Calculated properties

Crystal	Space group	Theory	Remark	Energy of mixing ΔE_mix (reference states: SiGe and SiC, both in space group F4̄3m) [meV per atom]
Si₂GeC	P4̄m2	WC	doubtful: it includes the strain energy of another functional's geometry	409.9